DFT results

compound	system	functional	remark	quadrupole coupling C_Q of ⁷¹Ga [MHz]	field-gradient asymmetry η
a-InGaZnO4 (cooling rate 3 K/ps)	Ga atom (bonded to 4 O; 2.43 Å from the defect) at interstitial H (charge -1; as a hydroxyl; nearest metals Ga at 2.4 Å, Zn at 2.5 Å, Zn at 2.6 Å, In at 2.7 Å and In at 2.8 Å)	r2SCAN meta-GGA	such values missed their lab check; a learned potential made the glass; metals trap two of the electrons, and in HSE06 such forms are almost never as stable as charge +1; includes a lasting rearrangement of the glass	-14.4	0.72